First-principles data

At the r2SCAN meta-GGA level, a Ga atom (bonded to 4 O; 3.26 Å from the defect) at an O vacancy (charge +2; the missing O was bonded to 2 Ga and 1 Zn; nearest metals Ga at 2.2 Å, Zn at 2.3 Å, Ga at 2.6 Å, Zn at 3.0 Å and Ga at 3.3 Å) in low-density a-InGaZnO₄ model with ρ = 5.24 g·cm⁻³ (remark: such values missed their lab check; a learned potential made the glass; the structure isn't a minimum in HSE06; includes a lasting rearrangement of the glass) shows a gallium-71 quadrupolar coupling C_Q of 12.2 MHz and an EFG asymmetry parameter η of 0.43.